rutile TiO2 with 1 Al for Ti and 1 interstitial H in 8 formula units, lowest arrangement found, (110) film clamped to the lattice of RuO2, space group P1, the ideal rutile cell's axes a ≤ b, single domain at 0 K and fixed strain
functional: DFT (PBEsol)
remark: the same calculation in r2SCAN+rVV10 missed its lab check; the cell is polar, so this may be a frozen ferroelectric's response; undoped rutile TiO2 comes out much too soft
minimum eigenvalue of the total (electronic + ionic) dielectric tensor: 54.5
intermediate principal static relative permittivity: 117
largest principal static dielectric constant: 172

anatase TiO2:Zr (1 Zr_Ti per 8 f.u.), (001) film at +2% biaxial strain, space group P2, the ideal anatase cell's axes a ≤ b, single domain at 0 K and fixed strain
functional: r2SCAN+rVV10 with PBEsol's Born charges and ε∞
remark: this method missed its lab check; the cell is polar, so this may be a frozen ferroelectric's response
minimum eigenvalue of the total (electronic + ionic) dielectric tensor: 28.2
intermediate principal static relative permittivity: 75.6
largest principal static dielectric constant: 91.4

anatase TiO2 supercell of 8 formula units with 2 Y and 1 Mo substituting for Ti, lowest-energy arrangement identified, zero stress, space group P1, ideal anatase setting with a ≤ b, monodomain, clamped (constant-strain) response at 0 K
functional: r2SCAN+rVV10 with PBEsol's Born charges and ε∞
remark: this method missed its lab check; the anatase cell is partly reconstructed; the cell is polar, so this may be a frozen ferroelectric's response
minimum eigenvalue of the total (electronic + ionic) dielectric tensor: 16.4
intermediate principal static relative permittivity: 30.3
largest principal static dielectric constant: 50.2

vacancy-containing SrHfO3 perovskite (1 Hf-site and 2 O-site vacancies in 8 formula units), minimum-energy configuration among those sampled, fully optimized, P1 symmetry, a ≤ b ≤ c in pseudocubic notation, monodomain, clamped-cell response at 0 K
functional: DFT (PBEsol)
remark: the same calculation in r2SCAN+rVV10 missed its lab check
minimum eigenvalue of the total (electronic + ionic) dielectric tensor: 21.9
intermediate principal static relative permittivity: 22.9
largest principal static dielectric constant: 27.8

Ruddlesden–Popper (RP) compound Sr5Ti4O13, (001) film at 0% biaxial strain, space group Ccc2, the ideal Ruddlesden-Popper cell's axes a ≤ b, single domain at 0 K and fixed strain
functional: DFT (PBEsol)
remark: the same calculation in r2SCAN+rVV10 missed its lab check; functionals disagree on whether it's polar; the cell is polar, so this may be a frozen ferroelectric's response
minimum eigenvalue of the total (electronic + ionic) dielectric tensor: 51.3
intermediate principal static relative permittivity: 880
largest principal static dielectric constant: 2920

rutile TiO2 with 2 Y_Ti and 1 V_O per 8-f.u. cell, most stable configuration found, (001)-oriented film, 0% in-plane biaxial strain, Imm2 symmetry, axes of the ideal rutile cell (a ≤ b), monodomain at 0 K and fixed strain
functional: DFT-LDA
remark: the same calculation in r2SCAN+rVV10 missed its lab check; undoped rutile TiO2 comes out much too soft
minimum eigenvalue of the total (electronic + ionic) dielectric tensor: 13.9
intermediate principal static relative permittivity: 39.6
largest principal static dielectric constant: 43.8

perovskite-type SrZrO3, single-domain (110) film, +2% biaxial epitaxial strain, Pnma, a_pc ≤ b_pc, at 0 K and constant strain
functional: DFT-LDA
remark: not checked against measurements
minimum eigenvalue of the total (electronic + ionic) dielectric tensor: 33.0
intermediate principal static relative permittivity: 34.2
largest principal static dielectric constant: 50.9

TiO2:Al,F (rutile, 1 Al_Ti + 1 F_O in 8 f.u.), energetically most favorable arrangement found, (110) epilayer strained to match IrO2, Cm space group, axes of the rutile parent cell with a ≤ b, single-domain fixed-cell response at 0 K
functional: DFT (PBEsol)
remark: the same calculation in r2SCAN+rVV10 missed its lab check; the cell is polar, so this may be a frozen ferroelectric's response; undoped rutile TiO2 comes out much too soft
minimum eigenvalue of the total (electronic + ionic) dielectric tensor: 44.0
intermediate principal static relative permittivity: 56.9
largest principal static dielectric constant: 93.0

rutile TiO2 with 2 Gd for Ti and 1 O vacancy in 16 formula units, lowest arrangement found, stress-free, space group P1, the ideal rutile cell's axes a ≤ b, single domain at 0 K and fixed strain
functional: r2SCAN+rVV10 with PBEsol's Born charges and ε∞
remark: this method missed its lab check; the rutile cell is partly reconstructed; the rutile cell can't hold a distortion that may lower it; the cell is polar, so this may be a frozen ferroelectric's response; undoped rutile TiO2 comes out much too soft
minimum eigenvalue of the total (electronic + ionic) dielectric tensor: 36.1
intermediate principal static relative permittivity: 78.1
largest principal static dielectric constant: 129

anatase TiO2 co-doped with 1 La on Ti and 1 F on O sites per 8 formula units, energetically preferred among the configurations studied, no residual stress, space group No. 8 (Cm), a ≤ b (ideal anatase host axes), monodomain at 0 K with strain held fixed
functional: DFT-LDA
remark: the same calculation in r2SCAN+rVV10 missed its lab check; a very soft mode makes the permittivity uncertain along one axis; functionals give different space groups; the cell is polar, so this may be a frozen ferroelectric's response
minimum eigenvalue of the total (electronic + ionic) dielectric tensor: 25.1
intermediate principal static relative permittivity: 32.6
largest principal static dielectric constant: 80.3

perovskite PbHfO3, stress-free, space group R3c, pseudocubic axes a ≤ b ≤ c, single domain at 0 K and fixed strain
functional: r2SCAN+rVV10 with PBEsol's Born charges and ε∞
remark: not checked against measurements; the cell is polar, so this may be a frozen ferroelectric's response
minimum eigenvalue of the total (electronic + ionic) dielectric tensor: 52.5
intermediate principal static relative permittivity: 99.2
largest principal static dielectric constant: 101

rutile TiO2 with 2 Al_Ti and 1 V_O per 8-f.u. cell, lowest arrangement found, (100) film clamped to the lattice of RuO2, space group Cm, the ideal rutile cell's axes, single domain at 0 K and fixed strain
functional: DFT-LDA
remark: the same calculation in r2SCAN+rVV10 missed its lab check; functionals give different space groups; the cell is polar, so this may be a frozen ferroelectric's response; undoped rutile TiO2 comes out much too soft
minimum eigenvalue of the total (electronic + ionic) dielectric tensor: 30.8
intermediate principal static relative permittivity: 33.0
largest principal static dielectric constant: 76.2

rutile TiO2 with 2 Al_Ti and 1 V_O per 8-f.u. cell, (101) film with in-plane lattice fixed to MoO2, most favorable arrangement found, P1 symmetry, in the ideal rutile frame, one domain, fixed-cell response at 0 K
functional: DFT-LDA
remark: the same calculation in r2SCAN+rVV10 missed its lab check; the cell is polar, so this may be a frozen ferroelectric's response; undoped rutile TiO2 comes out much too soft
minimum eigenvalue of the total (electronic + ionic) dielectric tensor: 18.8
intermediate principal static relative permittivity: 39.7
largest principal static dielectric constant: 112

(La, Al) co-substituted perovskite SrTiO3 (1 La on Sr sites and 1 Al on Ti sites per 4 formula units), lowest arrangement found, (001) film clamped to the lattice of SrMoO3, space group P1, pseudocubic axes a ≤ b, single domain at 0 K and fixed strain
functional: DFT-LDA
remark: the same calculation in r2SCAN+rVV10 missed its lab check; for one orientation of the dopants; the cell is polar, so this may be a frozen ferroelectric's response; omits the quantum motion that keeps real SrTiO3 non-polar
minimum eigenvalue of the total (electronic + ionic) dielectric tensor: 46.1
intermediate principal static relative permittivity: 121
largest principal static dielectric constant: 178

coherent rutile TiO2/ZrO2 multilayer with periodic (101) stacking, period of 2 + 1 cation planes, zero-stress cell, P21/c symmetry, axes of the ideal rutile cell, single domain, constant strain, T = 0 K
functional: r2SCAN+rVV10 with PBEsol's Born charges and ε∞
remark: this method missed its lab check; the rutile cell can't hold a distortion that may lower it; undoped rutile TiO2 comes out much too soft
minimum eigenvalue of the total (electronic + ionic) dielectric tensor: 73.5
intermediate principal static relative permittivity: 107
largest principal static dielectric constant: 148

indium-doped TiO2 anatase with interstitial hydrogen (2 In in place of Ti and 2 H_int in 8 formula units), lowest-energy arrangement identified, zero stress, space group P1, ideal anatase setting with a ≤ b, monodomain, clamped (constant-strain) response at 0 K
functional: DFT-LDA
remark: the same calculation in r2SCAN+rVV10 missed its lab check
minimum eigenvalue of the total (electronic + ionic) dielectric tensor: 19.7
intermediate principal static relative permittivity: 28.0
largest principal static dielectric constant: 49.4

a (001) superlattice of rutile TiO2 and ZrO2, 1 and 3 cation planes in turn, stress-free, space group Cmmm, the ideal rutile cell's axes a ≤ b, single domain at 0 K and fixed strain
functional: DFT-LDA
remark: the same calculation in r2SCAN+rVV10 missed its lab check; undoped rutile TiO2 comes out much too soft
minimum eigenvalue of the total (electronic + ionic) dielectric tensor: 58.1
intermediate principal static relative permittivity: 60.0
largest principal static dielectric constant: 68.7

perovskite-type SrHfO3, monodomain epitaxial (111) film, misfit strain -2%, P21/c symmetry, a ≤ b ≤ c in pseudocubic notation, at 0 K and constant strain
functional: r2SCAN+rVV10 with PBEsol's Born charges and ε∞
remark: not checked against measurements
minimum eigenvalue of the total (electronic + ionic) dielectric tensor: 22.2
intermediate principal static relative permittivity: 23.1
largest principal static dielectric constant: 27.6

rutile TiO2 with 1 Al for Ti and 1 F for O in 8 formula units, lowest arrangement found, (110) film clamped to the lattice of MoO2, space group P1, the ideal rutile cell's axes a ≤ b, single domain at 0 K and fixed strain
functional: DFT (PBEsol)
remark: the same calculation in r2SCAN+rVV10 missed its lab check; the cell is polar, so this may be a frozen ferroelectric's response; undoped rutile TiO2 comes out much too soft
minimum eigenvalue of the total (electronic + ionic) dielectric tensor: 41.3
intermediate principal static relative permittivity: 54.3
largest principal static dielectric constant: 80.4

Ba-doped SrTiO3 perovskite (3 Ba replacing Sr per 8 f.u.), one quasi-random cell, stress-free, space group Cm, pseudocubic axes a ≤ b ≤ c, single domain at 0 K and fixed strain
functional: r2SCAN+rVV10 with PBEsol's Born charges and ε∞
remark: this method missed its lab check; functionals disagree over twofold along one direction; the cell is polar, so this may be a frozen ferroelectric's response; omits the quantum motion that keeps real SrTiO3 non-polar
minimum eigenvalue of the total (electronic + ionic) dielectric tensor: 79.5
intermediate principal static relative permittivity: 174
largest principal static dielectric constant: 174

rutile TiO2 with 1 Sr_Ti and 1 V_O per 8-f.u. cell, lowest-energy ordering found, stress-free Cm structure, ideal rutile setting with a ≤ b, clamped single-domain response at 0 K
functional: r2SCAN+rVV10 with PBEsol's Born charges and ε∞
remark: this method missed its lab check; a very soft mode makes the permittivity uncertain along one axis; undoped rutile TiO2 comes out much too soft
minimum eigenvalue of the total (electronic + ionic) dielectric tensor: 11.8
intermediate principal static relative permittivity: 29.0
largest principal static dielectric constant: 43.8

coherent rutile TiO2/HfO2 multilayer with periodic (100) stacking, 3 and 1 cation planes in turn, stress-free, space group P2, the ideal rutile cell's axes, single domain at 0 K and fixed strain
functional: DFT (PBEsol)
remark: the same calculation in r2SCAN+rVV10 missed its lab check; the cell is polar, so this may be a frozen ferroelectric's response; undoped rutile TiO2 comes out much too soft
minimum eigenvalue of the total (electronic + ionic) dielectric tensor: 62.1
intermediate principal static relative permittivity: 70.1
largest principal static dielectric constant: 74.0

(111)-oriented SrTiO3/BaTiO3 perovskite superlattice, 2 and 2 cation planes in turn, stress-free, space group Cm, pseudocubic axes a ≤ b ≤ c, single domain at 0 K and fixed strain
functional: DFT-LDA
remark: the same calculation in r2SCAN+rVV10 missed its lab check; the cell is polar, so this may be a frozen ferroelectric's response; omits the quantum motion that keeps real SrTiO3 non-polar
minimum eigenvalue of the total (electronic + ionic) dielectric tensor: 122
intermediate principal static relative permittivity: 223
largest principal static dielectric constant: 314

rutile TiO2 with 2 Al for Ti and 1 O vacancy in 16 formula units, lowest arrangement found, (101) film clamped to the lattice of SnO2, space group P1, the ideal rutile cell's axes, single domain at 0 K and fixed strain
functional: DFT (PBEsol)
remark: the same calculation in r2SCAN+rVV10 missed its lab check; the rutile cell can't hold a distortion that may lower it; for one orientation of the dopants; the cell is polar, so this may be a frozen ferroelectric's response; undoped rutile TiO2 comes out much too soft
minimum eigenvalue of the total (electronic + ionic) dielectric tensor: 25.3
intermediate principal static relative permittivity: 81.9
largest principal static dielectric constant: 98.6